First-principles data

LDA run on Hf2NbWC4 in C2/m (remark: doubtful: it includes the strain energy of another functional's geometry) finished: formation energy = -0.69 eV per atom
HSE06+D3(BJ) run on Ga3Bi2SbSe6Te3 in P31m (remark: doubtful: it includes the strain energy of another functional's geometry) finished: formation energy = -0.35 eV per atom